Calculations on the Sr(Hf)-Ta(Hf) associate in monoclinic HfO2 (P2_1/c) (charge 0, spin 1/2, about C1 symmetry, nucleus: Ta with 7 O at 1.86 to 2.23 Å, part of the defect, 3.87 Å from the atom with the most spin) with DD-PBE0 on HSE06 geometries (remark: transition-metal guests' couplings missed their lab check; the PAW potential made test molecules' isotropic parts too large; the isotropic part lacks core polarization) yield an isotropic hyperfine coupling constant of ¹⁸¹Ta of -0.31 MHz.